DFT results

r2SCAN+rVV10 run on F-terminated α-Al2O3(0001) (10.2 F/nm²), ligand transfer F* + BBr3 → Br* + BFBr2, which hands Br to a top Al atom (originally bonded to 2 O and 2 F), lateral cell area of 1.37 nm² (remark: the starting site has a lower form) finished: length of the new Br-Al bond in the product = 2.21 Å